compound  space group  system  method  relative volume change [%]
Mo3Co3Cu  R3m  at 8 GPa  PBEsol  -3.222
SbGaSe₂Te  R3m, No. 160  external pressure of 4 GPa  r2SCAN+D3(BJ)  -7.979
CaAuBi  P6₃/mmc, No. 194  external pressure of 2 GPa  r²SCAN  -4.143
α-MoB  -  external pressure of 4 GPa  r²SCAN  -1.198